Ti on Si's site with added H near the interface of nitrided SiO2 on the polar faces of 4H-SiC (3.1 Å into the 4H-SiC from interface 1, the Si face, (0001), of 4H-SiC against nitrided SiO2) was studied in TASK (remark: one site in one model; shallow levels aren't counted; its depth differs with its charge), where its stable charge with the Fermi level at the VBM of 4H-SiC equals 1 e and its stable charge with the Fermi level at the CBM of 4H-SiC equals -1 e.